r2SCAN meta-GGA predicts that Zr on Hf's site next to interstitial O in HfO2 in Pca21 (charge 0, at a 3-fold site of O, C1 symmetry) has an O–O bond length at the defect of 1.450 Å and a total spin moment m_spin of 0 μ_B. RPBE at r2SCAN's lattice gives Ti on In's site next to interstitial O in bixbyite In2O3 in Ia-3 (charge +1, C1 symmetry) an O–O bond length at the defect of 1.471 Å. r2SCAN meta-GGA gives interstitial O next to interstitial O in HfZrO4 in Pc (polar orthorhombic phase, Hf and Zr in alternate (001) planes, charge 0, at a 3-fold site of O, C1 symmetry) (remark: the structure may be metastable in r2SCAN) a shortest O–O bond length at the defect of 1.453 Å, an O–O distance, 2nd shortest at the defect of 1.456 Å and a total spin moment m_spin of 0 μ_B. r2SCAN+rVV10 gives a surface O atom (bonded to O and 3 Ti; 1.8 Å below the adsorbate-free surface's top heavy atom) beside reacted F2 (split into 2 × F (on Ti)) on hydroxylated anatase TiO2(001), with 4.7 terminal OH per nm² (coverage 0.78 per nm²) (remark: the real surface's full reconstruction is left out; other products may be lower) an oxygen–oxygen bond length of 1.45 Å, a shortest O–Ti bond length of 2.07 Å and a distance from O to its farthest bonded Ti neighbor of 2.29 Å. HSE06 at r2SCAN's lattice gives interstitial O next to interstitial O in β-Ga2O3 in C2/m (charge 0, at a 3-fold site of O, C1 but nearly Cs symmetry) a 2nd shortest defect O–O bond, 80-site supercell, one-k-point sampling of 1.431 Å and a minimum O–O distance at the defect (80-site cell, 1 k-point) of 1.428 Å. HSE06 at r2SCAN's lattice predicts that an O_i center in C-type Y2O3 (C1-symmetric defect with net charge +1) has an O–O bond length at the defect of 1.311 Å.